(0001)-oriented WZ Al0.67Sc0.33N between two shorted SrNbO3(001) electrodes terminated by SrO planes, 8 cation planes thick, ordered alloy with zigzag chains of the rarer cation, cubic perovskite SrNbO3 strained to fit the film, abrupt single-domain model, at the interface that the polarization points toward by r2SCAN+rVV10 (remark: not checked against measurements; an electrode reconstructed) → interfacial Sc–Sr contact density (Sc in the film, Sr in the electrode) 7.2 per nm², length of the shortest contact between scandium in the film and strontium in the electrode 3.29 Å, mean contact distance between the film's scandium and the electrode's strontium atoms 3.56 Å